- Li2Mn2Si2O7 [Ama2], gap: HSE06, wavelength: 248, period: 100, width: 30, height: 150: r²SCAN+U+rVV10 with the gap of HSE06, with independent particles Re(ñ) of the film at 248 nm 1.87, imaginary part of the film's refractive index at 248 nm 0.03